Computed values

[r2SCAN meta-GGA] Ba2Cu3 (R-3m): principal component of the electric field gradient at the barium site = -4.39 ×10²¹ V/m², (V_xx − V_yy)/V_zz at the Ba site = 0.00, Ba quadrupolar coupling constant C_Q (absolute value) = 25.0 MHz, highest NQR transition frequency for Ba = 12.5 MHz
[r2SCAN+rVV10] C₁₄H₁₄O₃ (P1̄, no. 2): formation enthalpy = -0.25 eV atom⁻¹